Simulation summary

According to r2SCAN on HSE06 geometries, Cu at the Zr position (Cu_Zr) in baddeleyite (O2Zr) (charge 0, spin 1/2, about C1 symmetry, nucleus: Cu with 4 O at 1.81 to 1.89 Å, part of the defect, 3.07 Å from the atom with the most spin) has a local spin population from Voronoi analysis of 0.002 electrons. At the PBEsol level, anatase-type TiO2 with Si occupying 4 of the Ti sites in 8 formula units (one quasi-random cell, stress-free) (remark: the same calculation in r2SCAN+rVV10 missed its lab check; these methods wrongly put other TiO2 phases below rutile) shows an energy with the rutile phase taken as zero of 17.6 meV per formula unit. According to HSE06 on r2SCAN geometries, an O atom (bonded to 3 In and 1 Zn; 3.12 Å from the defect) at an O vacancy (charge 0; the missing O was bonded to 4 In; nearest metals In at 1.6 Å, In at 2.0 Å, In at 2.2 Å, In at 2.6 Å and Ga at 3.7 Å) in amorphous 4:1:1 indium-gallium-zinc oxide (remark: such values missed their lab check; a learned potential made the glass; it may ionize in a larger cell) has a ¹⁷O NMR quadrupolar coupling parameter C_Q of 2.49 MHz. At the r2SCAN+rVV10 level, a surface O atom (bonded to 2 Ga and In, and to Zn of the adsorbate; 2.4 Å below the adsorbate-free surface's top heavy atom) beside intact adsorbed ZnCl2 on amorphous InGaZnO4 with a surface OH density of 6.9 nm⁻² (coverage 0.86 per nm²) (remark: one small patch, and a learned potential made the glass; the surface is metastable, as it has a lower form; a bond of the surface opens) shows a min. O-Ga bond distance of 1.90 Å, a distance from O to its farthest bonded Ga neighbor of 1.96 Å, a r(O-In) of 2.29 Å and an oxygen–zinc bond distance to the adsorbate of 2.11 Å. At the HSE06 on r2SCAN geometries level, a Zn atom (neighbours O at 1.96, 1.97 and 2.01 Å; H at 1.75 Å; nearest metal Zn at 2.74 Å; 1.75 Å from the defect) at an O vacancy holding one H (charge +1; as H on metal; the missing O was bonded to 1 In and 3 Zn; nearest metals Zn at 1.9 Å, Zn at 2.0 Å, Zn at 2.2 Å, In at 2.4 Å and Zn at 3.0 Å) in amorphous In-Zn oxide (In:Zn = 1:1) (remark: such values missed their lab check; a learned potential made the glass) shows a ⁶⁷Zn NQCC (C_Q) of 25.3 MHz and a quadrupole asymmetry parameter η of 0.64. At the r2SCAN+rVV10 level, tetragonal (P42/nmc) ZrO2:Sc with Sc at a cation-site fraction of 6.25% and compensating V_O at an O-site fraction of 1.56% (clamped to the polar phase's (111) plane at +1% biaxial strain, in its own lowest orientation, one quasi-random Zr30Sc2O63 cell) shows a mean q_B(Sc) of 2.12 e, a mean q_B(Zr) of 2.69 e and a mean q_B(O) of -1.35 e. According to DD-PBE0 on HSE06 geometries, Al at the La position (Al_La) in A-type La2O3 (charge -1, spin 1/2, about Cs symmetry, nucleus: La with 7 O at 2.34 to 2.88 Å, 3.74 Å from the atom with the most spin) (remark: the cell is far too small for this state) has a local spin population from Voronoi analysis of 0.105 electrons. At the rev-vdW-DF2 level, subsurface interstitial O under the Si-terminated tetragonal WSi2(112) surface (the most weakly bound atom of an adsorbed layer of 4.8 O atoms/nm² (4 per cell), with the others left on the surface, most stable site up to 2.15 Å deep) shows a greatest distance moved by a host atom under the combined influence of the cell's O atoms of 0.77 Å and a total host strain energy E_strain from all O atoms in the cell of 1.73 eV.